Calculated properties

DFT-r2SCAN run on MnCoIr4Al2 intermetallic (P4/mmm, tetragonal) finished: E_f = -0.6 eV atom⁻¹
vdW-DF3-opt2 run on LiNd2Te8Se2 (P-4m2, tetragonal) (remark: 4f moments left out) finished: net magnetic moment μ = 0.0 μB/atom
Boltzmann equation in r2SCAN run on calcium platinum oxide (Ca2Pt3O8) (R-3m, rhombohedral), temperature: 300 finished: isotropic average of the lattice thermal conductivity tensor at 300 K (Boltzmann transport, r2SCAN meta-GGA) = 26.97 W/m·K, smallest principal value of the lattice thermal conductivity tensor at 300 K from the Boltzmann transport equation with r²SCAN = 16.05 W/m·K, κL anisotropy (max/min) at 300 K from the r²SCAN phonon BTE = 2.02, average phonon linewidth-to-frequency ratio at 300 K from the Boltzmann transport equation with r2SCAN = 0.65 %, proportion of κL due to wave-like phonon tunnelling at 300 K (Boltzmann equation, r2SCAN) = 0.82 %
Boltzmann equation in the hybrid HSE06 run on DySi3O (P-3m1, trigonal), temperature: 300 finished: direction-averaged lattice thermal conductivity κ_lat at 300 K from the HSE06 phonon BTE = 17.23 W/m·K, κL along the lowest-κ direction at 300 K (HSE06, BTE) = 4.66 W/m·K, ratio of maximum to minimum directional lattice thermal conductivity at 300 K from the Boltzmann transport equation with HSE06 = 5.04, mode-averaged relative phonon linewidth ⟨Γ/ω⟩ (HSE06 + BTE, 300 K) = 0.84 %, relative coherence contribution to the lattice thermal conductivity at 300 K (BTE, HSE06) = 1.51 %
DFT-r2SCAN run on Li4B3C5 (Pmm2) finished: electrical resistivity of a square nanowire 8 nm wide at 300 K (r2SCAN) = 21.3 micro-ohm cm
DFT-HSE06 run on HfMoTe2S2 (P3m1, trigonal) finished: theoretical band gap = 0.3 eV
r2SCAN's bands fitted to HSE06's (with spin-orbit coupling) run on CuTeSeI (P2_1/c, monoclinic), temperature: 600, bands: hse06, carriers: holes, doping: 19 finished: energy gap Eg of the band structure used, at the HSE06+SOC level = 1.31 eV
r2SCAN+rVV10, from the optical spectrum run on LaSb9As (P4/nmm) finished: ωp,intra = 7.18 eV